Simulation summary

titanium tungsten carbide TiWC (space group No. 8)
functional: r2SCAN
λ: 0.348
electron mean free path at room temperature: 4.660 nm

Ga$_2$TeSe (space group No. 166), +1.5% shear strain between [11-20] and [1-100]
functional: PBEsol
λ: 0.806
electron mean free path at room temperature: 5.395 nm

Ta$_3$Ru intermetallic (space group No. 223), on the lattice of Mo3Ru
functional: r2SCAN
λ: 0.377
electron mean free path at room temperature: 6.387 nm

WRu4Al3 (space group Pmmm)
functional: r2SCAN
λ: 0.263
electron mean free path at room temperature: 11.32 nm